Simulation summary

Crystal & Theory & Remark & Thermochemical threshold energy at 0 K [eV] \\
\hline
gas-phase EI fragmentation pathway SiFCl2Br + e⁻ → SiFCl2 + Br⁺ + 2e⁻ & r2SCAN-D4//ωB97X-D3(BJ) & not checked against measurements & 15.76 \\